crystal & system & method & remark & ¹⁷O quadrupole coupling constant (C_Q) [MHz] & asymmetry η$_Q$ of the quadrupole coupling tensor \\
\hline
low-density amorphous InGaZnO$_4$ (4.75 g/cm³) & O atom (bonded to 2 In, 1 Ga and 1 Zn; 3.12 Å from the defect) at interstitial H (charge +1; as a hydroxyl; nearest metals Zn at 2.5 Å, In at 2.6 Å, Ga at 2.6 Å, Zn at 2.6 Å and Zn at 2.8 Å) & r²SCAN & such values missed their lab check; a learned potential made the glass; includes a lasting rearrangement of the glass & 3.01 & 0.36 \\